DFT results

When a C3≡Si• dangling bond near the SiO2/4H-SiC polar-face interfaces, model 3 (0.6 Å into the 4H-SiC from interface 1, the Si face, (0001), of 4H-SiC against SiO2, total charge +1, reaction: Si-H + H in a bond of the channel → bare Si + H2) is calculated with HSE06 (remark: one path at one site in one model; this method missed its lab check), the barrier for the forward reaction is 1.10 eV, the ETS − EFS is 1.06 eV and the total-energy change from initial to final state is 0.05 eV.
We ran PBE0-D3(BJ)//ωB97X-D3(BJ) on the gas-phase dissociation GeHMeCl2 → GeHMeCl + Cl (remark: not checked against measurements) and found that its bond dissociation energy at 0 K is 4.14 eV.
When a 5-atom Al cluster on Ru(0001), with a full layer of H in fcc hollows (lowest form found, unreacted with the surface) is calculated with PBEsol (remark: the same calculation in r2SCAN+rVV10 missed its lab check; a larger cell may hold a lower, longer shape; rests on an intact structure that is metastable against reacting with the surface), the per-atom dissociation energy of the supported cluster into isolated adatoms is 0.54 eV, the detachment energy of one atom to an isolated adatom is 0.69 eV, the E_form per atom (vs. bulk metal) is 0.16 eV and the Eb = (E_slab + n E_atom − E_cluster/slab)/n is 3.64 eV.
When atomic O adsorbed on α-cristobalite SiO2(101) with 4.9 single silanols per nm² (coverage 0.61 per nm², reacted: O2H (with OH from the surface, on Si)) is calculated with ωB97M-V//r2SCAN+rVV10 (remark: the same calculation in r2SCAN+rVV10 missed its lab check; other products may be lower), the energy of reactive adsorption from the gas phase, negative for exothermic adsorption is -1.76 eV.